{"compound": "NaO3Sb", "space_group": "Imma, orthorhombic", "method": "DFT (r2SCAN)", "density [g/cm³]": 5.60, "energy above competing phases [meV/atom]": 62, "cohesive energy [eV/atom]": 4.16, "experiment": "NaO3Sb (R-3): density 4.8 g/cm³ (powder, commercial grade, about 95% pure)"}
{"compound": "Y3Se4", "space_group": "I-43d", "method": "DFT-PBE", "density [g/cm³]": 5.88, "energy above competing phases [meV/atom]": 78, "cohesive energy [eV/atom]": 5.09, "states at Fermi level [per eV per atom]": 0.74}
{"compound": "B2CaO6Pb", "space_group": "R-3, rhombohedral", "method": "DFT (r2SCAN)", "magnetic moment [μB per atom]": 0.0}
{"compound": "Cd5Se2Te3", "space_group": "R3m, rhombohedral", "method": "rev-vdW-DF2", "magnetic moment [μB per atom]": 0.0}
{"compound": "AgTe2Tl3", "space_group": "P21/m, monoclinic", "method": "r2SCAN+rVV10", "magnetic moment [μB per atom]": 0.0}
{"compound": "beta-InSe", "method": "DFT (r2SCAN)", "magnetic moment [μB per atom]": 0.0}
{"compound": "cotunnite Cl2Pb", "method": "hybrid DFT (HSE06)", "magnetic moment [μB per atom]": 0.0}
{"compound": "CaO4V2", "space_group": "P21/m, monoclinic", "method": "DFT (r2SCAN)", "magnetic moment [μB per atom]": 0.0}
{"compound": "FeGeMg", "space_group": "P4/nmm, tetragonal", "system": "double counting: fixed, kelvin: 600", "method": "PBEsol+DMFT at 600 K with a fixed double counting, paramagnetic", "paramagnet's gap by DMFT [eV]": 0.0, "mass enhancement by DMFT": 3.8, "electronic heat capacity coefficient γ by DMFT, per formula unit [mJ/(mol K²)]": 33.3, "paramagnet's largest lasting local moment along one axis by DMFT [μB]": 1.6, "largest instantaneous local moment along one axis by DMFT [μB]": 2.22}
{"compound": "AsCrO4", "space_group": "P-421m, tetragonal", "method": "PET-OMat, Reuss's bound at 300 K (on a structure that the potential relaxed and DFT didn't)", "Reuss bulk modulus at 300 K by a learned potential [GPa]": 171}
{"compound": "CrVMo2O6", "space_group": "R-3", "method": "r2SCAN+U", "density [g/cm³]": 5.94, "energy above competing phases [meV/atom]": 0}
{"compound": "CsMnP", "space_group": "P4/nmm, tetragonal", "method": "DFT-PBE", "density [g/cm³]": 3.55, "energy above competing phases [meV/atom]": -20, "cohesive energy [eV/atom]": 3.13, "states at Fermi level [per eV per atom]": 0.58}
{"compound": "BaAl2S4", "space_group": "P3121", "method": "DFT (r2SCAN)", "volume [Å³ per atom]": 26}
{"compound": "CsAgCl2", "space_group": "P4/mbm", "method": "r2SCAN+rVV10", "formation energy [eV per atom]": -1.5}
{"compound": "orthorhombic BeN2Si", "method": "DD-RSH-CAM", "calculated band gap [eV]": 7.5}
{"compound": "GdPdSn", "space_group": "Pnma, orthorhombic", "method": "DFT (r2SCAN)", "formation energy [eV per atom]": -0.9}